DFT results

Compound, System, Theory, Remark, Result
free-standing (111) slab of polar orthorhombic (Pca21) ZrO2 with 5 cation layers, "polar c axis, -1.5% in-plane biaxial strain, unpassivated", one-shot HSE06 on r²SCAN+rVV10 orbitals and geometries, this method missed its lab check; the k-mesh can miss a band edge, "IP (bulk VBM, P⁺ surface) 7.09 eV; E_vac − E_VBM(bulk) at the negative polar surface 9.06 eV"
unsupported (100) nanosheet comprising 6 cationic layers of m-Hf0.5Zr0.5O2 (P21/c), "27 Å² in-plane cell with alternate Hf and Zr layers, 1 O removed and 1 NH substituted at each of the two surfaces", one-shot HSE06 on r²SCAN+rVV10 orbitals and geometries, this method missed its lab check; sensitive to the arrangement of H; the k-mesh can miss a band edge, ionization energy from the bulk VBM averaged over both surfaces 7.08 eV
unsupported (001) nanosheet comprising 6 cationic layers of m-HfO2 (P21/c), surface loading of 1 HCl for every 26 Å² of each face, one-shot HSE06 on r²SCAN+rVV10 orbitals and geometries, this method missed its lab check; sensitive to the arrangement of H; the k-mesh can miss a band edge, ionization energy from the bulk VBM averaged over both surfaces 8.64 eV